Computed values

We ran HSE06 on a neutral Y vacancy in La3Y2Sn3 (space group P63/mcm) (32-atom cell) and found that its electronic DOS in a window of about ±0.4 eV centered on the Fermi energy is 0.623 states/eV per atom.